Computed values

| Compound | Symmetry | System | Method | Remark | Result |
|---|---|---|---|---|---|
| amorphous InGaZnO4 | - | In atom (bonded to 6 O; 3.49 Å from the defect) at an O vacancy holding one H (charge -1; as H on metal; the missing O was bonded to 2 In, 1 Ga and 1 Zn; nearest metals In at 1.8 Å, Zn at 1.9 Å, Ga at 2.3 Å, In at 2.6 Å and Zn at 3.0 Å) | DFT-r2SCAN | such values missed their lab check, which had only other elements; a learned potential made the glass; it may ionize in a larger cell; metals trap two of the electrons, and in HSE06 such forms are almost never as stable as charge +1 | quadrupole coupling C_Q of ¹¹⁵In -235 MHz; field-gradient asymmetry η 0.43 |
| bare, unpassivated (001) surface of the monoclinic polymorph of HfO₂ | - | O atom (bonded to C, and to Hf of the surface) of intact adsorbed Mo(CO)6, coverage 0.95 per nm² | r2SCAN+rVV10 | the surface is metastable, as it has a lower form; a bond of the surface opens | bond length O-C 1.20 Å; bond length O-Hf (to the surface) 2.22 Å; height above the adsorbate-free surface's top heavy atom 1.1 Å |
| N(CH₃)₂ adlayer on the Al/Cu-terminated (101) surface of θ-CuAl₂ | - | 1.41 nm² cell | r2SCAN+rVV10//rev-vdW-DF2 | not checked against measurements; the surface itself rearranges | mean formation energy per adsorbate (5.0 per nm², against CH4(g), NH3(g) and H2(g)) 1.37 eV; mean formation energy per adsorbate (5.7 per nm², against CH4(g), NH3(g) and H2(g)) 1.58 eV |
| bixbyite indium oxide | Ia-3 | Se_O defect, net spin 1 μB at charge +1 and 0 μB at charge 0 | DD-r2SCAN | one charge is never the lowest (negative U); the host also self-traps holes; such barriers missed their lab check, and real ones can be far lower | Marcus capture barrier (hole capture at charge 0) 0.09 eV |
| bare Au(111) | - | ordered monolayer of the phosphonic acid C11H25O4P (R-PO(OH)2 → RPO3H* + ½ H2, R = 11-hydroxyundecyl), 3.43 molecules per nm², 1 per cell | r2SCAN+rVV10 on rev-vdW-DF2 geometries | this kind of calculation missed its lab check; such changes were mostly too negative; without the herringbone reconstruction | change in work function on coating 0.23 eV |
| HCOOH(ads) → CHOH(ads) + O(ads) on Ru(0001) with 1.3 nm⁻² of preadsorbed 2,4-dimethylpentadienyl | - | 1.59 nm² cell, dmpd: 2,4-dimethylpentadienyl | harmonic transition-state theory on r2SCAN+rVV10//rev-vdW-DF2 | the same calculation in rev-vdW-DF2 missed its lab check on clean surfaces' barriers; any barrier to entering the layer is left out | log10 of the reaction probability per collision from the gas (300 °C, if the layer doesn't block it) -2.0 |
| rhombohedral LaAlO3 | R-3c | interstitial W | DD-RSH-CAM | the guest may have taken a host atom's site | distance from the W atom to its nearest neighbour, O (charge +6) 1.80 Å; distance from the W atom to its nearest neighbour, O (charge +5) 1.88 Å; distance from the W atom to its nearest neighbour, O (charge +4) 1.95 Å |
| monoclinic zirconia | P2₁/c | nearest-neighbor Hf_Zr–Y_Zr pair, charge +1, spin 1, about C1 symmetry, nucleus: O with 2 Zr at 2.12 to 2.14 Å, 1 O at 2.26 Å and 1 Y at 2.26 Å, 2.65 Å from the atom with the most spin | r2SCAN on HSE06 geometries | in a test radical the isotropic part was over 25% off the all-electron value | isotropic ¹⁷O hyperfine coupling a -42.3 MHz; axial ¹⁷O hyperfine coupling b (A∥ = a + 2b) -36.0 MHz |
| bare Ir(111) | - | C atom (bonded to 3 H and C; C-C 1.51 Å; one of 2 alike) of intact adsorbed Ir(acac)3, coverage 0.63 per nm² | RPBE ΔSCF on r2SCAN+rVV10 geometries | its lab check passed, but had no case like this | core-level C 1s binding energy (from the Fermi level, calibrated to one measured line) 284.14 eV |
| amorphous In-Ga-Zn oxide (In:Ga:Zn = 3:1:2) | - | nearest metal to an H on metal at interstitial H (charge -1) | HSE06 ΔSCF on r2SCAN geometries | not checked against measurements; a learned potential made the glass; some sites include a lasting rearrangement of the glass; most sites probably have a lower form | scatter (1σ) of the core-level In 3d binding-energy shift (over 10 sites where that is In) 0.19 eV |
| HfSiO4 | I41/amd | B on Si's site next to N on O's site, charge -1, spin 1/2, about Cs symmetry, nucleus: B with 3 O at 1.50 to 1.51 Å and 1 N at 1.55 Å, part of the defect, 1.55 Å from the atom with the most spin | DD-PBE0 on HSE06 geometries | - | isotropic ¹¹B hyperfine coupling a -22.8 MHz; axial ¹¹B hyperfine coupling b (A∥ = a + 2b) 2.99 MHz; quadrupole coupling eQVzz/h of ¹¹B -0.60 MHz; net spin on the atom (in its Voronoi cell) 0.000 electrons |
| diamond cubic silicon | Fd-3m | nearest-neighbor Bi_Si–Fᵢ pair, net spin 0 μB at charge +2 and 1 μB at charge +1 | HISS | one charge is never the lowest (negative U); the pair isn't bound at some charges; such values missed their lab check | relaxation energy (charge +2, from the geometry of charge +1) 0.23 eV; Huang Rhys factor (charge +2, from the geometry of charge +1) 8.8; effective phonon energy (charge +2, along the +2/+1 configuration coordinate) 26 meV; effective phonon energy (charge +1, along the +2/+1 configuration coordinate) 15 meV; emission width at 0 K (hole capture at charge +1) 0.20 eV |